{"formula": "bare W(110) against amorphous Si3N4 having 4.3 NH2 and 4.3 NH sites per nm²", "case": "initial uptake of AlCl3 after the inhibitor aniline (100 Pa; a layer with a one-molecule gap in each cell wherever it stays), precursor partial pressure 10 Pa", "xc": "transition-state theory on r2SCAN+rVV10 (no better than guessing on published processes)", "remark": "this method missed its lab check on sticking probabilities; first steps on ideal surfaces, not a film's selectivity; one patch of a glass that a learned potential made; the slab has a lower form; this approach missed its lab check on selectivity; uptake on Si3N4 may be too high; uptake on W(110) may be too high", "log10 of the W(110)/Si3N4 uptake rate ratio at 150 °C": 0.0, "log10 of the W(110)/Si3N4 uptake rate ratio at 250 °C": 0.0, "log10 of the W(110)/Si3N4 uptake rate ratio at 350 °C": 0.0}